Simulation summary

| crystal | symmetry | theory | remark | bulk over shear modulus | longitudinal sound speed [km/s] | transverse sound speed [km/s] | mean sound speed [km/s] | Debye temperature [K] | minimum lattice thermal conductivity [W/(m K)] |
|---|---|---|---|---|---|---|---|---|---|
| SrRhSbO6 | P312 | r2SCAN | - | 2.35 | 5.46 | 2.84 | 3.18 | 391 | 1.1 |
| tetragonal Zr₅BN₄ | I4/m, No. 87 | r2SCAN | metallic, and in good metals electrons carry most of the heat | 1.46 | 8.13 | 4.87 | 5.39 | 690 | 1.8 |
| rhombohedral MgNiO₃ | R3̄, No. 148 | r2SCAN+U | - | 1.83 | 8.30 | 4.67 | 5.20 | 736 | 2.2 |
| monoclinic KNaTiO₃ | C2/c, No. 15 | r2SCAN | - | 2.20 | 5.92 | 3.15 | 3.52 | 433 | 1.2 |
| tetragonal EuPb | P4/mmm, No. 123 | r2SCAN | metallic, and in good metals electrons carry most of the heat | 1.61 | 2.73 | 1.59 | 1.76 | 167 | 0.33 |
| cubic FeGe₂ (iron digermanide) | Fm3̄m, No. 225 | r2SCAN | metallic, and in good metals electrons carry most of the heat | 3.15 | 4.11 | 1.94 | 2.19 | 258 | 0.70 |
| orthorhombic Sr₂MnN₃ | Cmce, No. 64 | r2SCAN | - | 1.97 | 5.77 | 3.18 | 3.54 | 423 | 1.1 |
| hexagonal Ca₃In₄Ge₂ | P6̄2m, No. 189 | r2SCAN | metallic, and in good metals electrons carry most of the heat | 2.17 | 3.82 | 2.04 | 2.28 | 231 | 0.51 |
| triclinic Sr₄Nb₂O₉ | P1̄, No. 2 | r2SCAN | - | 2.21 | 6.00 | 3.19 | 3.56 | 435 | 1.2 |
| hexagonal HfZrPd₄Ga₂ | P6̄m2, No. 187 | r2SCAN | metallic, and in good metals electrons carry most of the heat | 3.04 | 4.80 | 2.29 | 2.58 | 299 | 0.79 |
| monoclinic La₇Fe₄C₉ | C2/m, No. 12 | r2SCAN | metallic, and in good metals electrons carry most of the heat | 2.09 | 4.91 | 2.65 | 2.96 | 342 | 0.86 |
| rhombohedral HfZr₂N | R3̄m, No. 166 | r2SCAN | metallic, and in good metals electrons carry most of the heat | 1.90 | 5.27 | 2.93 | 3.26 | 371 | 0.91 |
| cubic CuAlCr₄Te₈ | F4̄3m, No. 216 | r2SCAN+rVV10 | - | 2.11 | 4.08 | 2.20 | 2.45 | 247 | 0.54 |
| MgRuIr2 | P4/mmm | r2SCAN | metallic, and in good metals electrons carry most of the heat | 1.66 | 5.28 | 3.05 | 3.39 | 413 | 1.1 |
| tetragonal NbCo₂Pt | P4/mmm, No. 123 | r2SCAN | metallic, and in good metals electrons carry most of the heat | 1.75 | 5.80 | 3.31 | 3.67 | 463 | 1.2 |
| YRh4ZnIn2 | P4/mmm | r2SCAN | metallic, and in good metals electrons carry most of the heat | 2.21 | 5.02 | 2.67 | 2.98 | 349 | 0.89 |